Calculated properties

We ran r²SCAN+D4 on Sb₄Se₃Te₃ (No. 6) (remark: doubtful: the gap is so narrow that the bands may be inverted) and found that its hole mass (harmonic mean over directions) is 0.261 m_e.
We ran PBEsol on HfZrO4 (I41/a) (remark: doubtful) and found that its hole mass (harmonic mean over directions) is 1.606 m_e.
When NaCuHgI₄ (No. 16) is calculated with PBEsol (remark: doubtful), the hole mass (harmonic mean over directions) is 1.119 m_e.
We ran PBE+D3(BJ) on a two-dimensional crystal of YBr₃ (No. 12) (2 ML) and found that its hole mass (harmonic mean over directions) is 1.760 m_e.
When MgTiSnO5 (Cmc21) is calculated with PBEsol (remark: doubtful), the hole mass (harmonic mean over directions) is 1.681 m_e.
We ran PBE+D3(BJ) on a two-dimensional crystal of W₂S₃Se (No. 8) (2 ML) and found that its hole mass (harmonic mean over directions) is 1.025 m_e.
We ran r²SCAN+rVV10 on ZrTiN₂O (No. 9) and found that its hole mass (harmonic mean over directions) is 1.785 m_e.
When a sheet of AlSe (C2/m) (2 layers) is calculated with r²SCAN+D4, the hole mass (harmonic mean over directions) is 1.177 m_e.
When Mg₆TeSeO₁₂ (No. 148) is calculated with PBEsol (remark: doubtful), the hole mass (harmonic mean over directions) is 4.459 m_e.
We ran WC on TaV2NbO10 (Amm2) (remark: doubtful) and found that its hole mass (harmonic mean over directions) is 1.628 m_e.
When Na₂NiCl₄ (No. 55) is calculated with PBE, the hole mass (harmonic mean over directions) is 2.317 m_e and the largest spin moment on one atom is 1.487 μB.
We ran vdW-DF-cx on a two-dimensional crystal of BiSbSe₂Te (No. 12) (number of layers: 1) and found that its hole mass (harmonic mean over directions) is 0.470 m_e.
We ran LAK on a two-dimensional crystal of rhombohedral MoS₂ (3 ML) and found that its hole mass (harmonic mean over directions) is 0.814 m_e.
We ran r2SCAN on LiBiI4 (Imma) and found that its hole mass (harmonic mean over directions) is 0.779 m_e.
We ran PBE on AlIn2Ga3N6 (C2/m) and found that its hole mass (harmonic mean over directions) is 0.599 m_e and its highest zone-centre vibration of the computed cell is 612.8 cm⁻¹.
We ran MS2 on HfZr₂O₆ (No. 5) (remark: doubtful) and found that its hole mass (harmonic mean over directions) is 2.201 m_e.